Compound	Symmetry	System	Method	Remark	Result
indium zinc oxide (amorphous, 1 In per 1 Zn)	-	O atom (neighbours Zn at 1.93 Å (which has 3 O), In at 2.19 Å (6 O), In at 2.20 Å (6 O), In at 2.32 Å (5 O); 2.56 Å from the defect) at an O vacancy (charge +2; the missing O was bonded to 2 In and 2 Zn; nearest metals Zn at 2.4 Å, In at 2.5 Å, Zn at 2.7 Å, In at 2.8 Å and Zn at 2.9 Å)	HSE06 on r2SCAN geometries	such values missed their lab check; a learned potential made the glass	¹⁷O QCC (C_Q) 2.43 MHz; asymmetry parameter η of the electric field gradient tensor 0.46
Al7BN8	Cm	interstitial As, an ordered alloy	DD-RSH-CAM	a lower state may be missing; this method missed its lab check	(+3/+1) transition level above the valence band 2.62 eV; (+3/+1) transition level below the conduction band 3.28 eV; (+1/-1) transition level above the valence band 3.94 eV; (+1/-1) transition level below the conduction band 1.96 eV; (-1/-3) transition level above the valence band 4.71 eV; (-1/-3) transition level below the conduction band 1.18 eV
amorphous In-Ga-Zn oxide (In:Ga:Zn = 1:2:1)	-	Ga atom (bonded to 4 O at 1.81 to 1.87 Å) (the higher in coupling of 2 such), defect-free, quenched sample 6	r2SCAN	such values missed their lab check; a learned potential made the glass	gallium-71 quadrupolar coupling C_Q 15.7 MHz; asymmetry parameter η of the electric field gradient tensor 0.71
α-cristobalite SiO$_{2}$(101) with a single-silanol surface concentration of 4.9 × 10¹⁴ cm⁻²	-	reaction Ta-O-H* + AlMe3 → Ta-O-AlMe2* + CH4 (next cycle's ligand exchange; following O-H* + TaCl5 → O-TaCl4* + HCl and then O-TaCl4* + H2O → O-TaCl3(OH)* + HCl and then O-TaCl3(OH)* + H2O → O-TaCl2(OH)2* + HCl and then O-TaCl2(OH)2* + H2O → O-TaCl(OH)3* + HCl and then O-TaCl(OH)3* + H2O → O-Ta(OH)4* + HCl; the grafted Ta is bonded to one O and one OH of the surface), A$_{cell}$ = 1.63 nm²	r2SCAN+rVV10	not checked against measurements	ΔE$_{ads}$ of the pre-reaction complex (negative when bound) -1.57 eV; E$_{rxn}$ (non-interacting reactants to non-interacting products) -2.73 eV; ΔE from infinitely separated reactants to infinitely separated products for the best of the sites tested -2.86 eV; reaction energy ΔE$_{r}$ before product desorption, referenced to the separated reactants -2.81 eV; energy required to desorb the gaseous product 0.08 eV
wurtzite GaN	P63mc	As on N's site next to Mg on Ga's site, charge 0, spin 1/2, about C3v symmetry, nucleus: Ga with 4 N at 1.94 to 1.95 Å, 4.64 Å from the atom with the most spin, mean of 6 alike	DD-PBE0 on HSE06 geometries	-	⁶⁹Ga quadrupole coupling constant 2.62 MHz; site spin magnetisation (Voronoi-cell integration) 0.001 electrons
rutile GeO2	P42/mnm	Tc on Ge's site, charge -1, spin 1, about D2h symmetry, nucleus: Tc with 6 O at 2.00 to 2.01 Å, part of the defect and with the most spin	r2SCAN on HSE06 geometries	-	site spin magnetisation (Voronoi-cell integration) 1.598 electrons
ligand redistribution Ti(CH$_{3}$)Cl$_{3}$(g) + SiH$_{2}$Cl$_{2}$(g) → TiH(CH$_{3}$)Cl$_{2}$(g) + SiHCl$_{3}$(g)	-	-	ωB97X-D3(BJ)	-	newly formed Ti–H bond distance in product 1 1.68 angstrom; Mayer bond order (MBO) of the newly formed Ti–H bond in the first product 0.97; Hirshfeld partial charge on the Ti atom of the first product 0.47 e; Si-Cl distance (new bond, second product) 2.03 angstrom; MBO(Si–Cl) for the new bond in the second product 1.22; net charge on Si in the second product from Hirshfeld population analysis 0.35 e
bare rutile SnO2(110)	-	ordered monolayer of the sulfonic acid C18H38O3S (R-SO3H → RSO3* + H*, R = octadecyl, H* on a surface anion), 2.33 molecules per nm², 1 per cell	rev-vdW-DF2	this kind of calculation missed its lab check; sensitive to the slab's thickness; such tilts were far too large	inclination of the molecular tails to the surface normal 65 deg
extra Ga atom in densified amorphous SiO$_{2}$	-	q = +1 e, averaged over the simulation cells	HSE06 on r2SCAN geometries	not checked against measurements; the glass is a bond-switching model	migration barrier over 10 Å from the lowest-energy site 1.69 eV
AlHI$_{2}$* → AlI$_{2}$* + H* on η2-CuAl(001) (Al/Cu-terminated, axis convention b < c < a)	-	-	harmonic transition-state theory on rev-vdW-DF2	this method missed its lab check on barriers	decadic logarithm of the forward rate coefficient in s⁻¹ at 200 °C 7.7; decadic logarithm of the forward rate coefficient in s⁻¹ at 300 °C 8.7; decadic logarithm of the forward rate coefficient in s⁻¹ at 400 °C 9.4; log10 of the reverse rate constant in s⁻¹ at 300 °C, per site at unit coverages 9.2; base-10 logarithm of the reactive sticking coefficient at 300 °C 0.0
hexagonal La2O3	P-3m1	Hf on La's site next to a vacancy of O, charge -3, spin 1, on the O site with 4 La at a mean 2.39 Å, about Cs symmetry, nucleus: La with 6 O at 2.40 to 3.03 Å, 3.69 Å from the atom with the most spin, mean of 2 alike	DD-PBE0 on HSE06 geometries	hardly checked against measurements for such a metal; the ground state is unsure; the orbital term is left out, and may be large; the isotropic part lacks core polarization	¹³⁹La Fermi contact hyperfine coupling 96.8 MHz; anisotropic HF constant b of ¹³⁹La (defined by A∥ = a + 2b) 9.43 MHz
gallium zinc oxide (amorphous, 1 Ga per 2 Zn)	-	O atom (neighbours Ga at 1.89 Å (which has 5 O), Ga at 1.90 Å (3 O), Zn at 1.95 Å (4 O); 2.78 Å from the defect) at an O vacancy (charge +1; the missing O was bonded to 1 Ga and 2 Zn; nearest metals Ga at 1.6 Å, Zn at 1.9 Å, Zn at 2.1 Å, Ga at 2.9 Å and Zn at 3.4 Å)	LAK on r2SCAN geometries	not checked against measurements; a learned potential made the glass; this form is never the stable one in HSE06	one-third of the trace of the ¹⁷O hyperfine tensor -61.9 MHz; ¹⁷O hyperfine tensor eigenvalue closest to zero -52.3 MHz; principal value of A(¹⁷O) with the second-largest magnitude -52.4 MHz; ¹⁷O HFC tensor principal value of greatest magnitude -80.8 MHz
cubic CZr	Fm$\bar{3}$m, cubic	under (001)[110] shear, all other stress components relaxed	r2SCAN	-	strain along the plane normal under 21% shear 1.6 %; strain along the plane normal under 24.5% shear 2.5 %; strain along the plane normal under 28% shear 3.5 %; strain along the plane normal under 31.5% shear 4.6 %
HCOOH* + Cl* → HCOO* + HCl* on Rh(211) predosed to 5.6 Cl per nm²	-	slab cell with a surface area of 1.07 nm²	RPBE//rev-vdW-DF2	not checked against measurements	energy of reaction with all species adsorbed separately 0.60 eV
hydroxylated anatase TiO$_{2}$(001) at a terminal OH coverage of 4.7 nm⁻²	-	C atom (in C2H6Al; bonded to 3 H and Al; C-Al 1.95 Å) of the adsorbed product of the step O-H* + AlMe3 → O-AlMe2* + CH4, adsorbed at an areal density of 0.78/nm²	r2SCAN on r2SCAN+rVV10 geometries	the real surface's full reconstruction is left out; the product may have lower forms	ground-state partial charge on C from Bader analysis -0.73 e; C Bader charge (core-hole state, incl. hole charge) -1.36 e; Bader electrons gained by the adsorbate upon core-hole creation (overestimates the charge transfer) 0.09
transition state of the gas-phase ligand exchange Hf(N(CH3)2)4 + SiH(CH3)3 → HfH(N(CH3)2)3 + Si(CH3)3(N(CH3)2)	-	singlet pathway	ωB97X-D3(BJ)	-	breaking Hf–N bond length 2.24 angstrom; Mayer bond order for the Hf-N bond being cleaved 0.53; breaking Si–H bond length 1.62 angstrom; Mayer bond order for the Si-H bond being cleaved 0.57; interatomic distance R(Hf-H) of the incipient bond 2.08 angstrom; MBO of the forming Hf–H bond 0.34
the gas-phase ligand exchange SiHCl2CH3 + Al(CH3)3 → SiHCl(CH3)2 + Al(CH3)2Cl	-	-	ωB97X-D3(BJ)	-	Si–Cl bond distance (reacting bond, first reactant) 2.05 angstrom; Mayer bond order of the reacting Si-Cl bond in the first reactant 1.16; q$_{Hirshfeld}$(Si) in the first reactant 0.36 e; d(Al–C) of the reacting bond in the second reactant 1.96 angstrom; Mayer bond index for the Al-C bond that reacts in the second reactant 1.05; Hirshfeld (stockholder) charge of aluminum in the second reactant 0.59 e
zinc-blende GaP	F-43m	Ga on P's site, charge 0, spin 1, about C3v symmetry, nucleus: P with 4 Ga at 2.33 to 2.36 Å, 4.0 Å from the atom with the most spin, mean of 3 alike	HSE06	the ground state is unsure; the isotropic part lacks core polarization	³¹P A-tensor principal component of least magnitude 1.09 MHz; intermediate-magnitude principal value of the ³¹P hyperfine tensor 2.58 MHz; largest-magnitude principal value of the ³¹P hyperfine tensor 15.2 MHz
fluorinated beta-Ga$_{2}$O$_{3}$(010), 11.6 F/nm²	-	ligand transfer F* + SiHCl(CH3)2 → Cl* + SiHF(CH3)2, which hands Cl to a top Ga atom (originally bonded to 3 F and 2 O), 1.37 nm² slab cell	ωB97M-V//r2SCAN+rVV10	not checked against measurements; the surface is metastable, as it has a lower form	energy of the most stable bound state found, relative to the separated reactants -1.94 eV
zinc-blende CdTe	F-43m	vacancy of Te, net spin 1 μB at charge +1 and 0 μB at charge 0	HSE06	one charge is never the lowest (negative U); such values missed their lab check	ΔE$_{rel}$ at q = +1, initial geometry q = 0 0.64 eV; ΔE$_{rel}$ at q = 0, initial geometry q = +1 1.15 eV
cubic AlRh	Pm$\bar{3}$m, cubic	Nb diffusion via vacancies, on the Rh sublattice, in a pair with one Rh vacancy	r2SCAN	not checked against measurements	solute–vacancy binding enthalpy at 0 K (positive when the pair is bound) 0.13 eV
Gd/F co-substituted TiO$_{2}$ (α-PbO$_{2}$ type, 16 f.u., 1 Gd replacing Ti and 1 F replacing O)	-	stress-free, lowest-energy arrangement identified	LDA	the same calculation in r2SCAN+rVV10 missed its lab check; the rutile cell can't hold a distortion that may lower it; the α-PbO2-type cell is partly reconstructed; these methods wrongly put other TiO2 phases below rutile; the α-PbO2-type cell's phonons weren't tested	relative phase energy E − E(rutile) -47.0 meV per formula unit
zero-bias MIM junction of FE ZrO$_{2}$(111) (Pca2_1) with Ru(0001) on both sides	-	8 cation layers thick, hcp Ru strained to match the film, abrupt interfaces, single domain, polarization relative to cubic fluorite	TASK on r2SCAN+rVV10 geometries	not checked against measurements	out-of-plane electric field E$_{z}$ inside the film (negative if antiparallel to P) 1.3 MV/cm
orthorhombic Sb$_{2}$Se$_{3}$	Pnma, orthorhombic	Ru substitutional on Sb, at the 4c position, 5 × Se at ⟨d⟩ = 2.84 Å	HSE06	this charge state isn't settled	shortest Ru–Se separation, defect charge +2 2.28 angstrom; displacement of Ru from the lattice site in charge state +2 0.48 angstrom; shortest Ru–Se separation, defect charge +1 2.33 angstrom; displacement of Ru from the lattice site in charge state +1 0.36 angstrom; shortest Ru–Se separation, defect charge 0 2.39 angstrom; displacement of Ru from the lattice site in charge state 0 0.27 angstrom